DFT results

[r2SCAN molecular dynamics] Si(100)-(2×1):H with one H per dimer Si atom, one impact of a neutral 25 eV Ne atom, incident along the normal, on a line that passes 1.92 Å from Si 1.2 Å below the top and 0.14 Å from Si 2.5 Å below the top, slab at 0 K, depths below the host's highest atom, negative above it (remark: one trajectory, not a mean): kinetic energy of the substrate at t = 0.8 fs = 0.00 eV, kinetic energy of the substrate at t = 5 fs = 0.00 eV, kinetic energy of the substrate at t = 9.2 fs = 0.00 eV, kinetic energy of the substrate at t = 13.5 fs = 0.00 eV, kinetic energy of the substrate at t = 17.8 fs = 0.03 eV, kinetic energy of the substrate at t = 22.4 fs = 0.38 eV